First-principles data

According to HSE06-D3//r2SCAN+rVV10, TaCl$_{5}$ adsorption on chlorinated rutile-phase TiO$_{2}$(110) (2.6 Cl_t and 2.6 Cl_br per nm²) (molecular adsorbate, areal density 0.87 nm⁻²) (remark: not checked against measurements; depends on the slab's thickness) has an E$_{ad}$ (negative values indicate attraction to the surface) of -1.36 eV.
According to r2SCAN+rVV10//rev-vdW-DF2, CO2 adsorbed on Si-terminated ZrSi2(021) (axes c < a < b) (remark: the same calculation in rev-vdW-DF2 missed its lab check) has an adsorption energy, with more negative values meaning stronger binding of -0.80 eV and a formation energy relative to H$_{2}$O(g), CH$_{4}$(g) and H$_{2}$(g) of 1.53 eV.
According to HSE06-D3//r2SCAN+rVV10, TiCl$_{4}$ on clean monoclinic HfO$_{2}$($\bar{1}$11) (molecular adsorbate, areal density 0.76 nm⁻²) (remark: not checked against measurements) has an E$_{ad}$ (negative values indicate attraction to the surface) of -3.38 eV.
At the ωB97M-V//r2SCAN+rVV10 level, α-cristobalite SiO$_{2}$(101) (4.9 single silanols per nm²) with adsorbed NH$_{3}$ (molecular adsorbate, areal density 0.61 nm⁻²) (remark: the same calculation in r2SCAN+rVV10 missed its lab check) shows an E$_{ad}$ (negative values indicate attraction to the surface) of -0.63 eV.
According to RPBE-D3//r2SCAN+rVV10, SiH2(NHtBu)2 adsorbed on bare monoclinic ZrO2(-111) (molecular adsorbate, areal density 0.75 nm⁻²) (remark: not checked against measurements) has an E$_{ad}$ (negative values indicate attraction to the surface) of -1.95 eV.
According to vdW-DF2, NH$_{3}$ on clean Cu(111) (molecular adsorbate, areal density 1.14 nm⁻²) (remark: the same calculation in r2SCAN+rVV10 missed its lab check) has an E$_{ad}$ (negative values indicate attraction to the surface) of -0.49 eV.
At the optB88-vdW//rev-vdW-DF2 level, MoOCl adsorbed on Si-terminated Mo3Si(110) (remark: the same calculation in rev-vdW-DF2 missed its lab check) shows an adsorption energy, with more negative values meaning stronger binding of -5.09 eV and a formation energy relative to Mo(s), HCl(g), H$_{2}$O(g) and H$_{2}$(g) of -1.92 eV.
According to r2SCAN+rVV10, MeOH adsorbed on bare Ge(100), with buckled dimers (p(2×2)) (coverage 0.78 per nm², intact) (remark: this method missed its lab check) has an E$_{ad}$ (negative values indicate attraction to the surface) of -0.89 eV.
According to RPA+rSE@PBEsol//r2SCAN+rVV10, HfCl4 adsorbed on bare Si(100), with buckled dimers (p(2×2)) (coverage 0.85 per nm², intact) (remark: not checked against measurements; at best metastable, as a reacted form is lower in r2SCAN+rVV10) has an E$_{ad}$ (negative values indicate attraction to the surface) of -1.67 eV.
At the RPBE//rev-vdW-DF2 level, MoO2Cl2 adsorbed on Mo(110) precovered with 10.7 H per nm² (1.12 nm² cell) (remark: the same calculation in rev-vdW-DF2 missed its lab check on clean surfaces; the layer rearranges into a higher form than its reference, and a lower one may exist; it may split as it lands) shows an adsorption energy, with more negative values meaning stronger binding of -1.76 eV and a weakening of adsorption relative to the clean surface (positive if weaker) of 1.11 eV.
According to rev-vdW-DF2//r2SCAN+rVV10, ZrCp(NMe2)3 adsorbed on AlN(0001), with NH2 on three in four of the top Al atoms and NH3 on the rest (molecular adsorbate, areal density 1.00 nm⁻²) (remark: not checked against measurements; the slab has an unscreened polarization field) has an E$_{ad}$ (negative values indicate attraction to the surface) of -0.69 eV.
According to ωB97M-V//r2SCAN+rVV10, MeCHO adsorbed on β-Si3N4(0001) with 6.0 NH2 and 6.0 NH per nm² (molecular adsorbate, areal density 0.67 nm⁻²) (remark: not checked against measurements; at best metastable, as a reacted form is lower in r2SCAN+rVV10) has an E$_{ad}$ (negative values indicate attraction to the surface) of -0.43 eV.
At the RPBE-D3//r2SCAN+rVV10 level, ZnMe2 adsorbed on hydroxylated β-Ga2O3(010), with 5.8 terminal OH and 5.8 bridging OH per nm² (molecular adsorbate, areal density 0.73 nm⁻²) (remark: not checked against measurements; at best metastable, as a reacted form is lower in r2SCAN+rVV10) shows an E$_{ad}$ (negative values indicate attraction to the surface) of -0.62 eV.
At the rev-vdW-DF2 level, W(CO)6 adsorbed on bare NiSi(010), in the setting Pnma, whose b is the shortest axis (coverage 0.89 per nm², intact) (remark: not checked against measurements; the thin slab distorts; the surface is metastable, as it has a lower form; a bond of the surface opens) shows an E$_{ad}$ (negative values indicate attraction to the surface) of -1.57 eV.
According to rev-vdW-DF2, SiMe2(NMe2)2 adsorbed on bare NiAl(110) (molecular adsorbate, areal density 1.08 nm⁻²) (remark: the same calculation in r2SCAN+rVV10 missed its lab check) has an E$_{ad}$ (negative values indicate attraction to the surface) of -1.02 eV.
At the rev-vdW-DF2 level, HCHO adsorbed on TiN(111), with a full layer of NH in the places of the next N (coverage 1.08 per nm², intact) (remark: not checked against measurements; an idealized termination) shows an E$_{ad}$ (negative values indicate attraction to the surface) of -0.23 eV.
At the RPBE-D3//r2SCAN+rVV10 level, GaEt3 adsorbed on a free monolayer of MoS2, with one top S in 16 missing (molecular adsorbate, areal density 0.72 nm⁻²) (remark: not checked against measurements) shows an E$_{ad}$ (negative values indicate attraction to the surface) of -0.83 eV.
At the rev-vdW-DF2 level, BHF$_{2}$/W(110) (remark: this method missed its lab check) shows an adsorption energy, with more negative values meaning stronger binding of -1.22 eV and a formation energy relative to HF(g), BH$_{3}$(g) and H$_{2}$(g) of -4.18 eV.
At the rev-vdW-DF2//r2SCAN+rVV10 level, atomic Cl adsorbed on GaN(10-10), with one F on each top Ga and one H on each top N (coverage 1.01 per nm²) (remark: not checked against measurements) shows an E$_{ad}$ (negative values indicate attraction to the surface) of -0.40 eV and a ΔE$_{ads}$ relative to ½ Cl$_{2}$(g) of 1.01 eV.
According to RPA@PBEsol//r2SCAN+rVV10, HfCl$_{4}$ on Si$_{0.5}$Ge$_{0.5}$(100)-(2×1):Cl, one Cl on every dimer atom (molecular adsorbate, areal density 0.82 nm⁻²) (remark: not checked against measurements; one random arrangement of the alloy) has an E$_{ad}$ (negative values indicate attraction to the surface) of -0.30 eV.
According to HSE06-D3//r2SCAN+rVV10, AlCl3 on an amorphous Si2N2O substrate functionalized with NH2 (1.7/nm²), OH (3.4/nm²) and NH (3.4/nm²) (adsorbed as the whole molecule, 0.85 per square nanometre) (remark: not checked against measurements; one small patch, and a learned potential made the glass; counts from the monomer, though the vapour can be largely dimers; the surface is metastable, as it has a lower form; a bond of the surface opens) has an E$_{ad}$ (negative values indicate attraction to the surface) of -2.38 eV.
According to r2SCAN+rVV10, adsorption structure of AsH$_{3}$ on bare, non-hydroxylated α-Al$_{2}$O$_{3}$(0001) (molecular adsorbate, areal density 0.73 nm⁻²) (remark: not checked against measurements) has an E$_{ad}$ (negative values indicate attraction to the surface) of -0.79 eV.
At the HSE06-D3//r2SCAN+rVV10 level, H$_{2}$ on hydroxylated bixbyite In$_{2}$O$_{3}$(111) with 3.4 bridging OH per nm² (molecular adsorbate, areal density 0.56 nm⁻²) (remark: not checked against measurements) shows an E$_{ad}$ (negative values indicate attraction to the surface) of -0.13 eV.
At the RPBE-D3//r2SCAN+rVV10 level, atomic N adsorbed on bare hexagonal La2O3(0001) (coverage of 0.83 × 10¹⁴ cm⁻²) (remark: not checked against measurements; a bond of the surface opens) shows an E$_{ad}$ (negative values indicate attraction to the surface) of -2.06 eV and a ΔE$_{ads}$ relative to ½ N$_{2}$(g) of 3.00 eV.
According to RPBE, H$_{2}$O on bare beta-Mo$_{2}$N(001) (molecular adsorbate, areal density 0.69 nm⁻²) (remark: the same calculation in r2SCAN+rVV10 missed its lab check; the surface is metastable, as it has a lower form) has an E$_{ad}$ (negative values indicate attraction to the surface) of -0.35 eV.
At the rev-vdW-DF2 level, BHCl$_{2}$/Rh(111) (remark: this method missed its lab check) shows an adsorption energy, with more negative values meaning stronger binding of -1.77 eV and a formation energy relative to HCl(g), BH$_{3}$(g) and H$_{2}$(g) of -3.55 eV.
At the RPBE-D3//r2SCAN+rVV10 level, (2,4-dimethylpentadienyl)(ethylcyclopentadienyl)ruthenium adsorbed on bare α-MoO3(010) (molecular adsorbate, areal density 0.77 nm⁻²) (remark: not checked against measurements; electrons probably enter the slab's conduction band, so it's sensitive to the cell and method) shows an E$_{ad}$ (negative values indicate attraction to the surface) of -0.68 eV.
At the rev-vdW-DF2 level, CH$_{3}$C(CH$_{2}$)CH$_{3}$ on Si-terminated tetragonal WSi$_{2}$(112) (remark: this method missed its lab check) shows an adsorption energy, with more negative values meaning stronger binding of -1.26 eV and a ΔE$_{f}$ [CH$_{4}$(g)/H$_{2}$(g) reference] of 2.04 eV.
At the optB88-vdW level, BCl$_{3}$/C54-TiSi$_{2}$(001), clean surface (molecular adsorbate, areal density 0.64 nm⁻²) (remark: not checked against measurements; the thin slab distorts; the surface is metastable, as it has a lower form) shows an E$_{ad}$ (negative values indicate attraction to the surface) of -2.39 eV.
According to optB88-vdW//rev-vdW-DF2, Co(acac)2 adsorbed on Si-terminated CoSi2(111) precovered with 16.1 Si per nm² (1.49 nm² cell, acac: acetylacetonate) (remark: the same calculation in rev-vdW-DF2 missed its lab check on clean surfaces) has an adsorption energy, with more negative values meaning stronger binding of -2.17 eV and a weakening of adsorption relative to the clean surface (positive if weaker) of -0.18 eV.
At the r2SCAN+rVV10 level, MgCp2 adsorbed on bare MgO(100) (molecular adsorbate, areal density 0.71 nm⁻²) (remark: not checked against measurements) shows an E$_{ad}$ (negative values indicate attraction to the surface) of -0.58 eV.
At the rev-vdW-DF2 level, CH$_{3}$ adsorbed on the Al-terminated θ-CuAl$_{2}$(001) surface (remark: this method missed its lab check) shows an adsorption energy, with more negative values meaning stronger binding of -2.27 eV and a ΔE$_{f}$ [CH$_{4}$(g)/H$_{2}$(g) reference] of 0.19 eV.